{"formula": "the aqueous cleavage of the Si-O bond of Si(OH)2F-OSi(OH)3 (a cluster model of SiO2) by H3PO4", "case": "1 further explicit water, etchant at 1 mol/L, associative path", "xc": "LC-ωPBE-D3(BJ)/SMD//B3LYP-D4", "remark": "this method missed its lab check", "ΔG‡ at 25 °C (maximum rise in G from the reactants or any prior minimum) [kJ mol⁻¹]": 53.8, "base-10 logarithm of the per-bond Eyring rate in s⁻¹ at 25 °C and an etchant concentration of 1 mol L⁻¹": 3.4}
{"formula": "the gas-phase protolysis ScCp3 + CH3OH → Sc(CH3O)Cp2 + CpH", "xc": "ωB97M-V//ωB97X-D3(BJ)", "remark": "this method missed its lab check on transition metals' reaction enthalpies", "enthalpy of reaction at 298 K [kJ mol⁻¹]": -43.9, "Gibbs free energy of reaction at 100 °C and 1 bar [kJ mol⁻¹]": -58.2, "Gibbs free energy of reaction at 200 °C and 1 bar [kJ mol⁻¹]": -61.3, "Gibbs free energy of reaction at 300 °C and 1 bar [kJ mol⁻¹]": -64.2, "Gibbs free energy of reaction at 400 °C and 1 bar [kJ mol⁻¹]": -67.0}
{"formula": "a-SiO2 terminated by OH at an areal density of 4.1 nm⁻²", "case": "band of the Si-O stretch of OH bonded to Si (mixed with the bend of OH bonded to Si; motion of the slab's own bonds; the highest in wavenumber of 3 such; one mode per cell) at the reacting site after the step O-H* + SiMe3Cl → O-SiMe3* + HCl, simulation cell of 1.5 nm²", "xc": "r2SCAN+rVV10", "remark": "one small patch, and a learned potential made the glass; the product may have lower forms", "average length of the stretching bonds [angstrom]": 1.595, "longitudinal Cartesian force constant between the bonded atoms [eV/Å²]": 32.0, "band composition (share of the assigned motion) [%]": 33}
{"formula": "clean (111) surface of iridium", "case": "band of the in-plane vibration of H bonded to three Ir (the higher in wavenumber of 2 such; one mode per cell) at the reacting site before the step F* + H* → HF (earlier: HF dissociates at a bond to H), simulation cell of 1.0 nm²", "xc": "rev-vdW-DF2", "remark": "not checked against measurements", "infrared band strength per cell for out-of-plane polarisation [km/mol]": 0.1}
{"formula": "distorted, bare (100) slab of cubic TaN", "case": "C atom (bonded to 3 H and Pt, and to Ta of the surface) of intact adsorbed Pt(MeCp)Me3, 0.65 nm⁻² coverage", "xc": "RPBE ΔSCF on r2SCAN+rVV10 geometries", "remark": "its lab check passed, but had no case like this; the thin slab distorts; the surface is metastable, as it has a lower form; partly dissociated, with a bond stretched by over 18%; the slab is probably too thin, so it may be 0.4 eV off", "C 1s binding energy (referenced to the Fermi level, calibrated to one measured line) [eV]": 284.04}
{"formula": "Hf_Si in TiSi(210) (Si/Ti-terminated, site depth 5.0 Å)", "case": "lattice constants b < c < a", "xc": "rev-vdW-DF2", "remark": "this method missed its lab check on pure metals", "E_f(Hf_Si) with respect to solid Hf and Si [eV]": 3.39}
{"formula": "decomposition of surface-bound HCHO to surface-bound HCO and H on Mo(110) with 2.9 coadsorbed (CH3)3CN per nm²", "case": "A = 1.75 nm²", "xc": "RPBE//rev-vdW-DF2", "Ea from the adsorbed reactant [eV]": 0.38, "reverse activation energy relative to the separately adsorbed products [eV]": 0.78}
{"formula": "outward diffusion of S at the Si/Ti-terminated C54-TiSi2(131) surface", "case": "axes a < b < c, 1.4 S atoms/nm², from its most stable site 2.15 to 4.3 Å deep to that on the surface", "xc": "rev-vdW-DF2", "remark": "not checked against measurements; a host atom moved far off its site; metastable, as a structure with a displaced host atom lies over 1 eV lower; a lower minimum on the inner side makes the barrier from there higher; the saddle leads to a state with a displaced host atom; not the effective barrier, as the route passes a lower minimum that would trap the atom", "saddle-point energy relative to the initial site, ZPE not included [eV]": 0.26}
{"formula": "beta-SiC", "case": "aluminum–oxygen complex (Al_Si–O_C), global-minimum configuration found for each charge state", "xc": "DD-r2SCAN", "remark": "not checked against measurements", "ΔV_rel (q = +1, EF = EV) [Å³]": 0.9, "relaxation volume in charge state +1 with the Fermi level at the conduction band minimum [Å³]": 0.6, "biaxial strain coefficient of the formation energy ((001) plane, tensile strain positive) in charge state +1, Fermi energy at the valence-band maximum [meV/%]": -17, "dE_f/dε for uniaxial stress ∥ [110] (ε > 0 in tension, q = +1, EF = E_VBM, min. over orientations) [meV/%]": -11, "upper limit over orientations of the formation energy vs. tensile strain slope, uniaxial stress along [110], charge +1, Fermi energy at the valence band edge [meV/%]": -7}
{"formula": "complex of a Ga vacancy and added H near the a-HfO2/a-InGaZnO4 heterointerface", "case": "1.0 Å into the a-InGaZnO4 from interface 1", "xc": "HSE", "remark": "one site in one model; includes a wider rearrangement of the stack; the defect moves or rebonds away from this site; not checked against measurements", "binding energy with respect to atomic H (positive = exothermic binding) at EF = EC of amorphous InGaZnO4 [eV]": 4.06}
{"formula": "Ni2Al3", "sg": "P-3m1", "case": "Os on Al's site, the lowest of the inequivalent sites", "xc": "PBEsol on r2SCAN geometries", "remark": "not checked against measurements", "dissolution energy of Os with elemental bulk Os and Al as reference states [eV]": 2.42}
{"formula": "substitutional Cl at the O site in a-InGaZnO with In:Ga:Zn = 5:1:3", "case": "O site with d(O–Ga) = 1.88 Å and d(O–In) = 2.16, 2.18, 2.23 Å in the defect-free cell", "xc": "HSE06 (relaxed in HSE06)", "remark": "a learned potential made the glass; not checked against measurements; one site in one model", "Fermi level, counted upwards from the conduction band minimum, at which the ion takes two electrons and parts into a neutral O vacancy and a distant ion (charge +1) [eV]": 0.42}
{"formula": "the aqueous cleavage of the Si-Ge bond of Si(GeH3)(OH)F-GeH3 (a cluster model of SiGe) by HF", "case": "3 further explicit waters, etchant at 1 mol/L, associative path", "xc": "LC-ωPBE-D3(BJ)/SMD//B3LYP-D4", "remark": "this method missed its lab check; the change with temperature is unreliable; ωB97M-V's barriers for Ge and SiGe are far above those from measured etch rates", "base-10 logarithm of the per-bond Eyring rate in s⁻¹ at 80 °C and an etchant concentration of 1 mol L⁻¹": -0.3}
{"formula": "Cl2 on the clean rutile SnO2(110) surface", "case": "coverage 0.78 per nm², reacted: split into Cl (on O) and Cl (on Sn), 1 Cl-Cl bond opened", "xc": "RPBE-D3//r2SCAN+rVV10", "remark": "not checked against measurements; depends on the slab's thickness; other products may be lower", "adsorption energy with surface reaction, referenced to the gas-phase molecule (exothermic negative) [eV]": -1.00}
{"formula": "non-crystalline In–Ga–Zn oxide with [In]:[Ga]:[Zn] = 1:1:4", "case": "Zn atom (bonded to 4 O; 3.84 Å from the defect) at an O vacancy (charge 0; the missing O was bonded to 1 In, 1 Ga and 2 Zn; nearest metals Ga at 1.6 Å, Zn at 1.7 Å, In at 2.1 Å, Zn at 2.6 Å and Ga at 3.3 Å)", "xc": "LAK on r2SCAN geometries", "remark": "such values missed their lab check; a learned potential made the glass", "⁶⁷Zn NQCC (C_Q) [MHz]": -25.7}
{"formula": "RuCl2(CO)3 on Al-precovered (14.9 nm⁻²), Al-terminated RuAl(100)", "case": "A = 1.61 nm²", "xc": "optB88-vdW//rev-vdW-DF2", "remark": "the same calculation in rev-vdW-DF2 missed its lab check on clean surfaces; the surface itself rearranges; it may split as it lands; an adsorbed state may be short-lived; the layer is metastable; the clean surface's cell may differ in width", "shift in adsorption energy vs. the clean surface (positive if weaker) [eV]": 0.14}
{"formula": "non-crystalline In–Ga–Zn oxide with [In]:[Ga]:[Zn] = 2:3:1", "case": "Ga atom (neighbours O at 1.81, 1.83 and 1.88 Å; H at 1.56 Å; nearest metal Ga at 2.78 Å; 1.56 Å from the defect) at interstitial H (charge -1; as H on metal; nearest metals Ga at 1.6 Å, Ga at 2.3 Å, Ga at 2.5 Å, Ga at 2.7 Å and Ga at 3.0 Å)", "xc": "HSE06 on r2SCAN geometries", "remark": "such values missed their lab check; a learned potential made the glass; usually not the lowest form at this charge", "NQCC C_Q for Ga-71 [MHz]": -18.3, "η (EFG)": 0.55}
{"formula": "aqueous-phase conversion of [Al(H2O)6]³⁺ to [Al(C9H6NO)(H2O)4]²⁺ by uptake of C9H6NO⁻ and loss of 2 H2O", "case": "ligand, in any protonation state: 8-hydroxyquinolinate", "xc": "ωB97M-V/SMD//B3LYP-D4 with no outer waters", "remark": "this method missed its lab check; the method's mean absolute error on like measurements is 9.3 log units", "log K for binding at 25 °C": 24.4, "standard reaction Gibbs energy at 25 °C [kJ mol⁻¹]": -139.1}
{"formula": "monoclinic HfO2", "sg": "No. 14", "case": "barium–sulfur complex (Ba_Hf–S_O), charge -1, spin 1/2, on the O site with 3 Hf at a mean 2.08 Å, about C1 symmetry, nucleus: Hf with 6 O at 2.00 to 2.22 Å and 1 S at 2.51 Å, 2.51 Å from the atom with the most spin", "xc": "PBEsol on HSE06 geometries", "remark": "this charge is never the stable one; the isotropic part lacks core polarization", "isotropic component of the ¹⁷⁷Hf hyperfine tensor [MHz]": -6.84, "axial part (A∥ − A_iso)/2 of the ¹⁷⁷Hf hyperfine tensor [MHz]": 0.81}
{"formula": "2H-MoS2", "case": "selenium–vacancy complex (Se_S–V_S), 2H, expt. lattice, 0 charge state", "xc": "r²SCAN", "remark": "such values missed their lab check, which had only other elements", "initial-state Mo 3d core-level binding energy shift relative to the pristine crystal for an atom 3.7 Å from the defect center [eV]": -0.09, "S 2p ΔBE (initial state, defective minus perfect crystal, 2-atom average at 4.1 Å from the defect center) [eV]": 0.01, "initial-state S 2p core-level binding energy shift relative to the pristine crystal, averaged over 2 atoms at 4.2 Å from the defect center (lower value of 2 inequivalent site types at that distance) [eV]": 0.00, "S 2p BE shift vs. defect-free bulk in the initial-state approximation (single atom 4.2 Å from the defect centre, higher-valued of 2 environments at this distance) [eV]": 0.07, "initial-state S 2p core-level binding energy shift relative to the pristine crystal for an atom 4.6 Å from the defect center [eV]": 0.01, "initial-state S 2p core-level binding energy shift relative to the pristine crystal for an atom 4.8 Å from the defect center [eV]": -0.01}
{"formula": "Ta(110) + 4.9 Cl nm⁻² (terrace)", "case": "etch step *TaO + *Cl → TaOCl(g) (the Ta is an adatom, and takes Cl from the terrace), cell area 1.23 nm²", "xc": "rev-vdW-DF2//r2SCAN+rVV10", "remark": "not checked against measurements; a higher saddle may lie on the way; other bonds change too", "reverse reaction barrier with the products still adsorbed [eV]": 0.39}
{"formula": "extra gallium atom in amorphous SiO2 with an OH content of one group per six Si atoms", "case": "+1 charge state, average over supercells", "xc": "DD-PBE0 on r2SCAN geometries", "remark": "not checked against measurements; the glass is a bond-switching model; a lower path may be missing", "migration barrier over 10 Å from the lowest-energy site [eV]": 1.26}
{"formula": "clean Y2O3(111) (bixbyite, space group Ia-3)", "case": "F atom (in F5Mo; bonded to Mo; F-Mo 1.86 Å) of reacted MoF6 (split into F5Mo (on O and Y) and F (on Y)), 0.52 nm⁻² coverage", "xc": "PBEsol ΔSCF on r2SCAN+rVV10 geometries", "remark": "not checked against measurements; other products may be lower; less sure, as electrons probably drifted into a level that the hole pulls down", "F 1s binding energy shift relative to F bonded to Mo in gas-phase MoF6 [eV]": -3.50}
{"formula": "bare Cu(100)", "case": "band of the symmetric C-H stretch of CH3 bonded to Si (3 modes per cell) at the reacting site after the step SiMe3(NMe2) → SiMe3* + NMe2*, 1.0 nm² cell", "xc": "r2SCAN+rVV10", "remark": "not checked against measurements; the product may have lower forms", "infrared band strength per cell for out-of-plane polarisation [km/mol]": 21}
{"formula": "non-crystalline In–Ga–Zn oxide with [In]:[Ga]:[Zn] = 10:1:1", "case": "In atom (bonded to 6 O; 3.62 Å from the defect) at interstitial H (charge +1; as a hydroxyl; nearest metals Zn at 2.5 Å, In at 2.8 Å, In at 2.9 Å, In at 3.0 Å and In at 3.0 Å)", "xc": "HSE06 on r2SCAN geometries", "remark": "such values missed their lab check, which had only other elements; a learned potential made the glass; the structure isn't a minimum in HSE06; includes a lasting rearrangement of the glass", "¹¹⁵In NMR quadrupolar coupling parameter C_Q [MHz]": 123}
{"formula": "wurtzite GaN with In on 8.33% of the cation sites", "case": "(0001) film at -1% biaxial strain, one quasi-random Ga44In4N48 cell, lowest unconstrained path found for polarization reversal in 48 formula units", "xc": "r2SCAN+rVV10", "remark": "not checked against measurements", "activation barrier for ferroelectric switching [meV per formula unit]": 124.9}
{"formula": "bare α-Al2O3 (0001) substrate", "case": "surface Al atom (bonded to 5 O; 1.7 Å below the adsorbate-free surface's top heavy atom) beside the adsorbed product of the step WF5* → WF4* + F* (earlier: WF6 dissociates at its bond to F), 0.73 nm⁻² coverage", "xc": "PBEsol ΔSCF on r2SCAN+rVV10 geometries", "remark": "its lab check passed, but had no case like this; its calibration, in a metal, may not carry over; the product may have lower forms", "binding energy Eb of the aluminum 2p3/2 level with respect to the vacuum level of the surface without adsorbates (calibrated to one measured line) [eV]": 79.31}
{"formula": "bond-breaking step P(CH3)3* → P(CH3)2* + CH3* on η2-CuAl(001) (b < c < a) terminated in Al/Cu", "xc": "RPBE//rev-vdW-DF2", "remark": "not checked against measurements", "ΔEr (each adsorbed species calculated separately) [eV]": -0.58}
{"formula": "gaseous Sn(OEt)3", "case": "name: triethoxotin", "xc": "ωB97M-V//ωB97X-D3(BJ)", "remark": "not checked against measurements", "AEA [eV]": 3.18}
{"formula": "the reaction MoF5(g) + 27/4 SiH2I2(g) → MoSi2(s) + 1/4 SiF4(g) + 4 SiFI3(g) + 1/2 SiHI3(g) + 13/2 H2(g)", "xc": "rev-vdW-DF2", "remark": "this method missed its lab check, putting depositions too far uphill", "reaction energy (electronic) [eV]": -7.14, "ΔG_rxn (200 °C, each gas at 1 bar) [eV]": -8.40, "ΔG_rxn (300 °C, each gas at 1 bar) [eV]": -8.62, "ΔG_rxn (400 °C, each gas at 1 bar) [eV]": -8.87}
{"formula": "amorphous Ga-Zn mixed oxide with a molar Ga-to-Zn ratio of 2:1", "case": "Zn atom (bonded to 4 O; 2.63 Å from the defect) at interstitial H (charge -1; as H on metal; nearest metals Ga at 1.6 Å, Ga at 2.5 Å, Zn at 2.6 Å, Ga at 2.9 Å and Ga at 3.1 Å)", "xc": "LAK on r2SCAN geometries", "remark": "such values missed their lab check; a learned potential made the glass; usually not the lowest form at this charge", "⁶⁷Zn NQCC (C_Q) [MHz]": 11.6}
{"formula": "one He atom + pristine 1L-MoSe2 (1H phase, no substrate)", "case": "at its minimum within the opening", "xc": "r2SCAN+rVV10", "distance from the midplane of the sheet [angstrom]": 0.00, "partial charge on He (Bader) [e]": -0.09, "smallest separation between the guest helium and any molybdenum atom of the host sheet [angstrom]": 1.81, "enlargement of the opening, measured as the mean in-plane movement of the guest's nearest neighbours away from it [angstrom]": 0.16, "maximum atomic displacement in the sheet [angstrom]": 0.24, "total magnetic moment μ_tot (spin contribution) [μB]": 0.00}